Simulation summary

compound & space group & functional & linear specific heat coefficient at the r2SCAN level [mJ/(mol K²)] \\
\hline
Y-Mg-Pb compound YMgPb & I4/mmm, no. 139 & r²SCAN with the coupling to phonons & 2.60 \\
Mg-Zr-Cd-Al compound MgZr$_{6}$CdAl$_{2}$ & Cmmm, no. 65 & r²SCAN with the coupling to phonons & 27.41 \\
Ti4Tc & Cmcm & r²SCAN with the coupling to phonons & 19.85 \\
Zr-Re-Tc compound ZrReTc & Imma, no. 74 & r²SCAN with the coupling to phonons & 18.44 \\
TiNbRu2 & Fm-3m & r²SCAN with the coupling to phonons & 19.41 \\
In-Pb compound InPb & R-3m, no. 166 & r²SCAN with the coupling to phonons & 5.72 \\
titanium niobium nitride (Ti$_{2}$NbN$_{3}$) & P6$_{3}$/mmc, no. 194 & r²SCAN with the coupling to phonons & 7.13 \\
lanthanum platinum antimonide (LaPtSb) & P6$_{3}$mc, no. 186 & r²SCAN with the coupling to phonons & 1.73 \\
potassium actinium niobium oxide (K$_{2}$AcNb$_{2}$O$_{7}$) & I4/mmm, no. 139 & r²SCAN with the coupling to phonons & 3.52 \\
TiSi2-type TiGe$_{2}$ & - & r²SCAN with the coupling to phonons & 2.96 \\
Cu-Tl-Ga compound CuTlGa$_{3}$ & P4/nmm, no. 129 & r²SCAN with the coupling to phonons & 8.91 \\
Ra-Ba-Pt compound RaBaPt$_{2}$ & P-6m2, no. 187 & r²SCAN with the coupling to phonons & 2.10 \\
Zr-Tc compound ZrTc$_{2}$ & Fd-3m, no. 227 & r²SCAN with the coupling to phonons & 21.89 \\
La-Rh-Bi compound La$_{2}$RhBi$_{4}$ & P-4m2, no. 115 & r²SCAN with the coupling to phonons & 32.75 \\
La-Dy-Al-Sn compound La$_{10}$Dy$_{2}$Al$_{3}$Sn & Pm, no. 6 & r²SCAN with the coupling to phonons & 107.42 \\
titanium germanide (Ti$_{5}$Ge$_{3}$) & P6$_{3}$/mcm, no. 193 & r²SCAN with the coupling to phonons & 11.63 \\